Simulation summary

Ni₄Al₃Si (space group P2₁, monoclinic)
functional: DFT-r2SCAN
net spin moment: 0.00 μB per atom

Sr3SnSe2S2 (space group P31)
functional: G0W0 from r2SCAN (with r2SCAN's spin-orbit coupling added)
theoretical spin-orbit-corrected G0W0 minimum direct gap: 2.20 eV
theoretical G0W0+SOC direct–fundamental gap difference: 0.00 eV

h-ZrRuP (space group P-62m)
functional: DFT-r2SCAN
volumetric mass density: 8.12 g/cm³
energy above the convex hull of competing phases: 17 meV atom⁻¹
cohesive energy Ec: 6.33 eV atom⁻¹
density of states at the Fermi energy: 0.76 per eV per atom

Ag₅Al₃F₁₄ (space group P4/mnc, tetragonal)
functional: r2SCAN+D4
theoretical smallest direct gap: 2.28 eV
theoretical band gap with SOC: 2.23 eV

LiCa3RuO6 (space group R-3c)
functional: DFT-r2SCAN
largest atom-resolved magnetic moment: 1.54 μB
Js: 0.00 T
ferromagnetic stabilization energy relative to the lowest competing magnetic order: -38 meV per magnetic atom

Cs₇Zn₁₂InSe₁₆ (space group P1, triclinic)
functional: DFT-HSE06
theoretical bandgap energy: 2.49 eV

body-centered cubic Nb
functional: DFT-r2SCAN
volumetric mass density: 8.57 g/cm³
energy above the convex hull of competing phases: 0 meV atom⁻¹
cohesive energy Ec: 6.43 eV atom⁻¹
density of states at the Fermi energy: 1.42 per eV per atom
experimental value: density 8.55 g/cm³ (annealed sheet), cohesive energy 175 kcal/mol (298 K)

Ta₈SbSe (space group P4₂/mmc, tetragonal)
functional: DFT-r2SCAN
formation energy per atom: -0.07 eV atom⁻¹

OsSi₂P₄ (space group P1, triclinic)
functional: an optimally tuned hybrid (PBE-based, with a spin-orbit correction)
theoretical band gap indirectness (E_dir − Eg) from the optimally tuned hybrid: 0.75 eV

Y₃AsS₃ (space group Pm3̄m, cubic)
functional: DFT-r2SCAN
shear modulus of elasticity: 52 GPa
modulus of elasticity: 128 GPa

Hf₃Ge₂B₄ (space group P3̄m1, trigonal)
functional: DFT-r2SCAN
volumetric mass density: 10.42 g/cm³
energy above the convex hull of competing phases: 144 meV atom⁻¹
cohesive energy Ec: 6.46 eV atom⁻¹
density of states at the Fermi energy: 0.21 per eV per atom

SnSi9 (space group I-4m2)
functional: r2SCAN+rVV10
theoretical bandgap energy: 0.41 eV